Calculated properties

At the harmonic transition-state theory on optB88-vdW//rev-vdW-DF2 level, the reaction SiH2Cl2* → SiH2Cl* + Cl* on Ni-terminated δ-Ni2Si(100) (axes b < a < c) precovered with 5.7 Cl per nm² (surface cell area 1.05 nm²) (remark: the same calculation in rev-vdW-DF2 missed its lab check on clean surfaces' barriers; the layer rearranges into a higher form than its reference, and a lower one may exist; the barrier may be too high, as the path starts above the reactants' lowest state) shows a log10 kf(200 °C) in s⁻¹ of 4.5, a log10 kf(300 °C) in s⁻¹ of 5.9 and a log10 kf(400 °C) in s⁻¹ of 7.0.

According to r2SCAN on r2SCAN+rVV10 geometries, a C atom (in C6H14N; bonded to 3 H and C; one of 4 alike) of the adsorbed product of the step SiH3(NiPr2) → SiH3* + NiPr2* on pristine aluminum (111) substrate (coverage = 0.91/nm2) (remark: the product may have lower forms) has a ground-state Bader charge of C of -0.01 e, a final-state Bader charge of C, including the core-hole charge of -1.08 e, a screening electrons gained by the adsorbate with the core hole (Bader count, which overstates charge transfer) of 0.43 and a highest minus lowest initial-state C 1s core-level shift (CLS) among like atoms of 0.10 eV.

According to B3LYP-D4/C-PCM, the fifth transition state in the aqueous cleavage of the Si-N bond of Si(NH2)2(OH)-NHSiH3 (a cluster model of silicon nitride) by OH⁻ (4 further explicit waters, etchant at 1 mol/L, associative path; at this point: H transfer) has an internuclear distance of the scissile Si–N bond to the leaving group of 2.090 Å and an absolute value of the imaginary frequency of 783 1/cm.

At the r2SCAN+rVV10 level, an orthorhombic (Pca2_1) ZrO2(001) ferroelectric capacitor with Ti-terminated TiN(111) electrodes at zero bias (8 cation planes thick, rock-salt TiN strained to fit the film, abrupt single-domain model, polarization counted from cubic fluorite, with 1/2 O removed and 1/2 F added for each outermost cation at its top interface, polarized toward the top interface, planes counted from the interface that the polarization points away from) (remark: not checked against measurements) shows a Fermi-level density of states of cation layer 7 of 0.077 per eV per cation and a Fermi-level density of states of cation layer 8 of 0.28 per eV per cation.

At the PBEsol level, titanium diffusing along a symmetric Σ3 (112)[1-10] tilt boundary in FCC copper (remark: the same calculation in r2SCAN missed its lab check) shows an energy difference between substitutional Ti and the most stable state of Ti there of 0.00 eV, an energy of the Ti–vacancy complex on Cu sites above the most stable Ti configuration there of 0.81 eV and a relative stability of the Ti interstitial/interstitialcy (energy above the lowest-energy Ti state there) of 1.19 eV.

According to r2SCAN, heavily doped GaSb (F-43m) with 3.12% substitution of Sb by Sn ([Sn] = 5.5×10²⁰ cm⁻³) (periodically repeated neutral impurity, at the pure host's r2SCAN+rVV10 lattice constants, SOC not included) (remark: the same calculation in HSE06 missed its lab check) has a computed band-gap change ΔEg for jellium hole doping of the pure host to the same carrier concentration of 0.001 eV, an optical band gap widening (undoped host, same hole concentration, jellium background) of 0.487 eV, an optical effective mass m*_opt of the dopant-free host with as many holes and a uniform neutralizing background of 0.321 m0 and an unscreened Drude plasma frequency of the pure host with equivalent jellium-compensated hole doping of 1.54 eV.

According to r2SCAN+rVV10 with PBEsol's Born charges and ε∞, perovskite BaTiO3 with 1 Ba replaced by La and 1 O by N in a supercell of 8 formula units (T = 0 K, single domain, strain fixed at the zero-stress geometry, most favorable configuration found, SG Cm, pseudocubic a ≤ b ≤ c) (remark: this method missed its lab check; the cell is polar, so this may be a frozen ferroelectric's response) has a smallest eigenvalue of the static dielectric tensor of 37.6, a principal static dielectric constant ε2 (ε1 ≤ ε2 ≤ ε3) of 96.1 and a highest principal value of the static permittivity tensor of 144.

According to r2SCAN+rVV10 on r2SCAN geometries, an extra silver atom in organosilicate glass (SiCOH) with one methyl group per three Si (net charge +2, Fermi energy at midgap, cell average over ground-state sites) (remark: not checked against measurements; the glass is a bond-switching model) has a heat of solution relative to bulk Ag of 5.68 eV and a solution energy with a gas-phase Ag atom as reference of 2.51 eV.

According to TASK on r2SCAN+rVV10 geometries, substitutionally As-doped HfS2 (P-3m1, 1.04% of S sites, 3.1×10²⁰ cm⁻³) (bulk layered structure, periodically repeated neutral impurities, r2SCAN+rVV10 lattice of the pure host, spin-orbit coupling not included) (remark: not checked against measurements) has a VBM shift upon doping, with host-core alignment of 0.024 eV, a valence-band-edge spectral weight after doping of 63 %, an As character of the VBM of 9.1 %, a valence band edge spin splitting (minority minus majority) of -0.162 eV, a ΔE_CBM (doped minus undoped, host cores aligned) of 0.007 eV and a band-unfolding weight of the CBM state of 100 %.

According to r2SCAN, an O atom (bonded to 3 Ga; 2.90 Å from the defect) at interstitial H (charge +1; as a hydroxyl; nearest metals Ga at 2.4 Å, Ga at 2.4 Å, Ga at 2.8 Å, Ga at 3.0 Å and Ga at 3.3 Å) in amorphous Ga2O3 (remark: such values missed their lab check; a learned potential made the glass) has a ¹⁷O C_Q of 5.09 MHz and an EFG asymmetry parameter η of 0.65.

At the r2SCAN ΔSCF level, an O atom (neighbours Zn at 1.92 Å (which has 3 O), Zn at 1.94 Å (4 O), Zn at 2.00 Å (4 O), In at 2.10 Å (5 O); 3.43 Å from the defect) at interstitial H (charge -1; as H on metal; nearest metals Zn at 1.6 Å, Zn at 1.9 Å, In at 2.0 Å, Zn at 2.2 Å and In at 3.4 Å) in amorphous In-Ga-Zn oxide (In:Ga:Zn = 5:1:6) (remark: not checked against measurements; a learned potential made the glass; usually not the lowest form at this charge; without the cell's charged background, about 0.2 eV higher per unit of positive charge) shows an O 1s XPS binding energy shift vs. the mean over O atoms in the defect-free film of 0.83 eV.

At the PBEsol on rescaled r2SCAN geometries level, a free-standing wire, 0.46 nm across and running along [0001], of trigonal Ta2N [P-3m1] (wire stoichiometry Ta4N2, 6 atoms in the 1D unit cell, temperature 300 K, axial current flow) (remark: not checked against measurements) shows a ballistic conductance Gb of 1.68 G₀, a ballistic electrical conductance divided by cross-section area of 0.802 ×10¹⁵ S/m², a specific ballistic conductance (G/A) divided by its bulk value of 0.880, a conductivity ratio σ/σ_bulk assuming equal, constant relaxation times of 0.545 and a majority-spin fraction of the ballistic conductance of 70 %.

At the ωB97M-V/C-PCM//B3LYP-D4 level, the aqueous cleavage of the Si-O bond of SiH(GeH3)2-OH (a cluster model of SiGe) by water (helped by H3PO4) (3 further explicit waters, etchant at 1 mol/L, associative path) (remark: this method missed its lab check) shows a largest free energy barrier at 25 °C measured from the reactants or any preceding minimum of 74.8 kJ/mol and a log10 of the reaction rate per bond in 1/s from the Eyring equation at 25 °C with 1 M etchant of -0.3.

According to r2SCAN, an O atom (bonded to 3 In and 1 Zn; 2.70 Å from the defect) at an O vacancy holding two H (charge 0; as two H on metals; the missing O was bonded to 3 In and 1 Zn; nearest metals Zn at 1.9 Å, In at 2.1 Å, In at 2.2 Å, In at 2.8 Å and In at 3.0 Å) in amorphous oxide of In and Zn in the atomic ratio 1:1 (remark: not checked against measurements; a learned potential made the glass; with the core hole its sign may differ) has an O 1s binding energy shift in the initial-state approximation, relative to the O mean in the pristine film of 0.36 eV and an O 1s binding energy shift without final-state effects, relative to the same atom in the absence of the defect of 0.03 eV.

According to HSE06-D3(BJ)//r2SCAN+rVV10, a neutral Sb atom on As's site in clean (110)-oriented InAs surface (1.57 nm² surface cell) (remark: r2SCAN+rVV10 missed its lab check) has a surface segregation energy referenced to layer 6, negative if favored of -0.27 eV, a subsurface segregation energy from layer 6 to layer 2, negative if favored of -0.03 eV, a 6th-to-3rd-layer segregation energy, negative when segregation is favoured of -0.07 eV and a fourth-layer segregation energy, referenced to the sixth layer, negative if favourable of -0.01 eV.

According to PBEsol ΔSCF on r2SCAN+rVV10 geometries, a Si atom (bonded to H and 3 Cl, and to N of the surface) of intact adsorbed SiHCl3 on clean (0001) surface of β-Si3N4 (coverage = 0.67/nm2) (remark: not checked against measurements; the surface is metastable, as it has a lower form; at best metastable, as a reacted form is lower; less sure, as electrons probably drifted into a level that the hole pulls down) has a Si 2p3/2 XPS chemical shift with respect to Si bound to H and 3 Cl in gas-phase SiHCl3 of -0.23 eV.

At the HSE06 level, Ta in an interstitial position (Ta_i) in GaAs (charge +2, spin 3/2, about Td symmetry, nucleus: As with 4 Ga at 2.45 to 2.46 Å, 6.34 Å from the atom with the most spin, mean of 24 alike) (remark: the isotropic part lacks core polarization; in a test radical the isotropic part was over 25% off the all-electron value) shows a ⁷⁵As principal hyperfine coupling constant of smallest magnitude of 1.48 MHz, an intermediate-magnitude principal value of the ⁷⁵As hyperfine tensor of 1.59 MHz and a ⁷⁵As principal hyperfine coupling constant of largest magnitude of 2.59 MHz.

According to PBEsol on HSE06 geometries, a Si dopant on a Hf site neighboring a Mg dopant on a Hf site (SiHf–MgHf) in o-HfO2 [Pca21] (charge -1, spin 1/2, about C1 symmetry, nucleus: Hf with 7 O at 2.05 to 2.32 Å, 3.45 Å from the atom with the most spin) (remark: this charge is never the stable one; the electron may be partly the host's own; the isotropic part lacks core polarization) has a Hf-177 isotropic HFCC of -6.45 MHz and a ¹⁷⁷Hf anisotropic hyperfine parameter b (A∥ = a + 2b) of 0.14 MHz.

According to ωB97M-V//ωB97X-D3(BJ), the prereaction complex for the insertion HfI4(g) + SiF2(g) → Hf(SiF2I)I3(g) (multiplicity: singlet) (remark: not checked against measurements) has a relative enthalpy ΔH at 298 K (isolated reactants taken as zero) of -32.2 kJ/mol.

At the r2SCAN+rVV10//rev-vdW-DF2 level, the reaction Rh(cod)(Cp)* → Rh(cyclo[CCH2CH2CHCHCH2CH2CH])(Cp)* + H* on Rh(211) precovered with 11.2 H per nm² (1.78 nm² cell, cod: 1,5-cyclooctadiene) (remark: the same calculation in rev-vdW-DF2 missed its lab check on clean surfaces' barriers; an adsorbate's ring lies on the surface, and has nearly left its metal; the barrier may be too high, as the path starts above the reactants' lowest state; the slab's lower magnetic state isn't used) shows an activation energy from the adsorbed reactant of 0.97 eV.

At the r2SCAN ΔSCF level, the nearest metal to an H on metal at an O vacancy holding one H (charge -1; with two electrons trapped on metals) in amorphous In-Ga-Zn oxide (In:Ga:Zn = 1:3:6) (remark: not checked against measurements; a learned potential made the glass; without the cell's charged background, about 0.2 eV higher per unit of positive charge; most sites may ionize in a larger cell; most sites are probably less stable than at charge +1) shows a Ga 2p BE shift vs. the defect-free film's Ga mean (average of 11 Ga sites) of 0.05 eV, a Ga 2p XPS binding-energy shift from the element's average in the defect-free film (lowest of 11 sites occupied by Ga) of -0.32 eV and a highest Ga 2p core-level shift among 11 Ga sites, relative to the mean Ga 2p binding energy of the defect-free film of 0.49 eV.

According to HSE06 on r2SCAN geometries, a Zn atom (bonded to 4 O; 3.53 Å from the defect) at interstitial H (charge -1; as H on metal; nearest metals In at 1.9 Å, In at 2.0 Å, In at 3.0 Å, Zn at 3.5 Å and Zn at 3.6 Å) in amorphous InGaZnO_x (In/Ga/Zn molar ratio 2/1/3) (remark: such values missed their lab check; a learned potential made the glass; usually not the lowest form at this charge; includes a lasting rearrangement of the glass) has a nuclear quadrupole coupling constant C_Q of ⁶⁷Zn of 27.9 MHz.

At the PBEsol on r2SCAN geometries level, dissolved Ir in TiSi2 [Fddd] (rich limits set by the pure elements or spontaneous vacancies, ignoring other compounds) (remark: the same calculation in r2SCAN missed its lab check; this route is in doubt) shows an equilibrium activation energy Q for diffusion via Ti vacancies in the Ti-rich limit, measured from its lowest-energy site of 8.49 eV, an equilibrium activation energy Q for diffusion via Si vacancies in the Ti-rich limit, measured from its lowest-energy site of 2.07 eV, an equilibrium activation energy Q for diffusion via Ti vacancies in the Si-rich limit, measured from its lowest-energy site of 5.94 eV and an equilibrium activation energy Q for diffusion via Si vacancies in the Si-rich limit, measured from its lowest-energy site of 5.55 eV.

According to r2SCAN-D4/SMD//B3LYP-D4, the Si-H bond of SiF3-H oxidized by aqueous H2O2 in the presence of F⁻ (3 additional explicit water molecules, 1 M preassociated etchant, stepwise oxidation) (remark: this method missed its lab check) has a ΔG‡ at 25 °C (maximum rise in G from the reactants or any prior on- or off-path minimum) of 56.2 kJ/mol and a log10 of the reaction rate per bond in 1/s from the Eyring equation at 25 °C with the preassociated etchant complex at 1 M of 2.9.